DFT results

At the DFT-PBEsol level, S substituting for O in CaScAsO (Pmma) (substitution level 1/8) shows a density of states within about 0.4 eV of the Fermi level of 0.033 states/eV per atom.
According to PET-MAD-S 1.6 (machine-learned potential), a neutral vacant Si site (next to 6 Hf and 3 Ti) in hafnium titanium silicide HfTiSi (P31m) (27-atom cell, μi = μi(pure element)) has a formation energy of 3.8 eV.
According to DFT-HSE06, the (11-20) face of strontium calcium copper arsenide SrCaCu2As2 (P-3m1) (t_film = 6.3 Å) has a calculated band gap of 0.8 eV.
At the TASK level, a neutral O interstitial in SrCoO6At (P312) (27-atom cell) shows a net spin moment of the cell of 2 μB.
According to DFT-HSE06, the lanthanum palladium zinc germanide LaPdZnGe2 (I-4m2) has a density of states within about 0.4 eV of the Fermi level of 0.200 states/eV per atom.
According to PET-OMat-S (machine-learned potential), Pt substituting for Rh in a sheet of rhodium aluminum chloride RhAlCl6 (substitution level 1/4) has a substitution energy of 1.3 eV.
According to rVV10, a nanosheet of TiSnS3Se (Cm) (layer count 2) has a cleavage energy of 0.4 J/m².
At the r2SCAN+rVV10 level, Pd substituting for Li in trigonal LiNbO3 (substitution level 1/14) shows a substitution energy of 5.4 eV.
According to PET-OMat-S (machine-learned potential), a neutral Ga vacancy (site 5 of 5) in Ga5Al2P7 (R3m) (42-atom cell, from the pure elements) has a formation energy of 4.2 eV.
According to GAM, Zn substituting for Al (next to 8 Al, 1 Mo, 1 Ti and 2 W) in TiWMoAl9 (Fmm2) (1 in 27) has a density of states within about 0.4 eV of the Fermi level of 0.346 states/eV per atom.
According to DFT-HSE06, the (010) face of Cu2SiTe3 (Fdd2) (t_film = 18.7 Å) has an ionization potential of 5.3 eV.
According to DFT-r2SCAN, intermetallic Hf2RhAu3 (P4mm) has a density of states within about 0.4 eV of the Fermi level of 0.412 states/eV per atom.